## Br/Si(100), coverage 1.7 Br nm⁻², adsorbed on the clean p(2×2) buckled-dimer reconstruction, surface unit cell of 1.18 nm²
r2SCAN+rVV10 results
remark: from a provisional projection
mean ICOHP per Br-Si bond, added Br with 1 Si neighbors: -6.28 eV
mean ICOBI per Br–Si bond, added Br with 1 Si neighbours: 0.92